1. amorphous SiBCN with 8 at.% H (Si$_{28}$B$_{24}$N$_{54}$C$_{8}$H$_{10}$ model), reaction Si-N + H2 → Si-H + H-N of one molecule with one Si-N bond, at one 1.74 Å bond picked as typical, with the attacked Si bonded to 4 N, and the leaving N to 1 B and 2 Si at angles of 116° and 121° to the bond, with the molecule beside it, before it reacts: r²SCAN+rVV10 (remark: the glass is a bond-switching model; other bonds change too) Si–N distance (attacked atom to leaving atom) 1.74 Å, d(Si–H) between the attacked atom and the attacking atom from the molecule 2.52 Å, internuclear distance r between the attacking and transferred H atoms of the molecule 0.75 Å, interatomic distance between the departing N and the migrating H 3.26 Å
2. amorphous SiOCN with 11% H (modelled as Si40O40N18C10H14), reaction Si-N + HF → Si-F + H-N of one molecule with one Si-N bond, at one 1.73 Å bond picked for a low transition state, with the attacked Si bonded to 2 O, 1 N and 1 C, and the leaving N to 3 Si at angles of 107° and 135° to the bond, at the transition state: r²SCAN+rVV10 (remark: the glass is a bond-switching model; the highest of 2 saddles; the attacked bond doesn't fully break) Si–N distance (attacked atom to leaving atom) 1.87 Å, d(Si–F) between the attacked atom and the F from the molecule 1.98 Å, internuclear distance r from the transferred H to the F of the attacking molecule 1.82 Å, interatomic distance between the departing N and the migrating H 1.03 Å
3. non-crystalline Si$_{2}$N$_{2}$O, reaction Si-N + HF → Si-F + H-N of one molecule with one Si-N bond, at one 1.75 Å bond picked for a low transition state, with the attacked Si bonded to 4 N, and the leaving N to 3 Si at angles of 115° and 154° to the bond, with the molecule beside it, before it reacts: r²SCAN+rVV10 (remark: a learned potential made the glass) Si–N distance (attacked atom to leaving atom) 1.79 Å, d(Si–F) between the attacked atom and the F from the molecule 2.99 Å, internuclear distance r from the transferred H to the F of the attacking molecule 0.98 Å, interatomic distance between the departing N and the migrating H 1.63 Å
4. a-SiCN:H (39 at.% H, Si$_{36}$N$_{22}$C$_{28}$H$_{54}$), reaction Si-N + NH3 → Si-NH2 + H-N of one molecule with one Si-N bond, at one 1.79 Å bond picked for a low product, with the attacked Si bonded to 4 N, and the leaving N to 3 Si at angles of 112° and 127° to the bond, in the product: r²SCAN+rVV10 (remark: the glass is a bond-switching model) Si–N distance (attacked atom to leaving atom) 3.32 Å, d(Si–N) between the attacked atom and the N from the molecule 1.72 Å, internuclear distance r from the transferred H to the N of the attacking molecule 3.99 Å, interatomic distance between the departing N and the migrating H 1.02 Å
5. SiN:H (Si-rich, amorphous, H content 13 at.%, model Si$_{52}$N$_{56}$H$_{16}$), reaction Si-N + HF → Si-F + H-N of one molecule with one Si-N bond, at one 1.78 Å bond picked for a low transition state, with the attacked Si bonded to 3 N and 1 Si, and the leaving N to 3 Si at angles of 103° and 113° to the bond, with the molecule beside it, before it reacts: r²SCAN+rVV10 (remark: the glass is a bond-switching model) Si–N distance (attacked atom to leaving atom) 1.79 Å, d(Si–F) between the attacked atom and the F from the molecule 2.82 Å, internuclear distance r from the transferred H to the F of the attacking molecule 0.97 Å, interatomic distance between the departing N and the migrating H 2.62 Å
6. amorphous Hf2Si2O5N2, reaction Si-N + NH3 → Si-NH2 + H-N of one molecule with one Si-N bond, at one 1.7 Å bond picked as typical, with the attacked Si bonded to 2 O and 2 N, and the leaving N to 3 Si at angles of 122° and 123° to the bond, in the product: r²SCAN+rVV10 (remark: a learned potential made the glass; other bonds change too; the attacked bond doesn't fully break) Si–N distance (attacked atom to leaving atom) 1.87 Å, d(Si–N) between the attacked atom and the N from the molecule 1.88 Å, internuclear distance r from the transferred H to the N of the attacking molecule 3.66 Å, interatomic distance between the departing N and the migrating H 1.03 Å
7. a-SiCN:H (21 at.% H, Si$_{46}$N$_{32}$C$_{26}$H$_{28}$), reaction Si-N + NH3 → Si-NH2 + H-N of one molecule with one Si-N bond, at one 1.84 Å bond picked for a low transition state, with the attacked Si bonded to 1 N and 3 C, and the leaving N to 3 Si at angles of 84° and 132° to the bond, at the transition state: r²SCAN+rVV10 (remark: the glass is a bond-switching model) Si–N distance (attacked atom to leaving atom) 2.58 Å, d(Si–N) between the attacked atom and the N from the molecule 1.90 Å, internuclear distance r from the transferred H to the N of the attacking molecule 1.03 Å, interatomic distance between the departing N and the migrating H 1.89 Å
8. non-crystalline Si$_{3}$N$_{4}$, reaction Si-N + HCl → Si-Cl + H-N of one molecule with one Si-N bond, at one 1.68 Å bond picked as typical, with the attacked Si bonded to 4 N, and the leaving N to 3 Si at angles of 126° and 137° to the bond, in the product: r²SCAN+rVV10 (remark: a learned potential made the glass; other bonds change too; the molecule splits at another bond first; the attacked bond doesn't fully break) Si–N distance (attacked atom to leaving atom) 1.82 Å, d(Si–Cl) between the attacked atom and the Cl from the molecule 2.55 Å, internuclear distance r from the transferred H to the Cl of the attacking molecule 2.31 Å, interatomic distance between the departing N and the migrating H 1.04 Å